| formula | symmetry | functional | remark | net magnetization [μ_B/atom] |
|---|---|---|---|---|
| LiAlTe2 | Ibam | r2SCAN+rVV10 | - | 0.0 |
| RuRhSb2 | Pmn21 | r2SCAN+rVV10 | - | 0.0 |
| NaSH | P21/m | r2SCAN+rVV10 | - | 0.0 |
| Pb2Bi2Se5 | P-3m1 | r2SCAN+rVV10 | - | 0.0 |
| lithium cobaltate (LiCoO₂) | P6₃/mmc | r2SCAN+U | - | 0.0 |
| ScHf3Ni2 | Fmm2 | r2SCAN | - | 0.0 |
| In₂CdI₄ | P2₁ | r2SCAN+rVV10 | - | 0.0 |
| CsBS₂ | R3̄c | r2SCAN | - | 0.0 |
| TeO3 | Fd-3m | r2SCAN | - | 0.0 |
| TaS2 | R-3m | optB86b-vdW | - | 0.0 |
| potassium diselenide (K₂Se₂) | Cmce | r2SCAN+rVV10 | - | 0.0 |
| lithium peroxide (Li₂O₂) | Immm | r2SCAN | - | 0.0 |
| IrNaS₂ | P3̄m1 | PBE | - | 0.0 |
| Li7NiMo2O10 | P-1 | r2SCAN | the magnetic order is undecided | 0.1 |
| PSBr | Pbcm | r2SCAN+D4 | - | 0.0 |
| ZrCl3 | P-62m | r2SCAN+D4 | - | 0.0 |
| PtLiSb | F4̄3m | PBEsol | - | 0.0 |
| Pd₄LiSiI₃ | P4/mmm | r2SCAN+rVV10 | - | 0.0 |
| yttrium oxyiodide (YOI) | P4/nmm | r2SCAN | - | 0.0 |
| ZrVO3(PO4) | P-3 | r2SCAN | - | 0.0 |
| InNa₂O₂F | P3̄m1 | r2SCAN | - | 0.0 |
| WNb₅ | P4/mmm | r2SCAN | - | 0.0 |
| Rh2ZnGe | Fm-3m | r2SCAN | - | 0.0 |
| tin(II) monofluorophosphate (SnPO₃F) | P1 | PBEsol | - | 0.0 |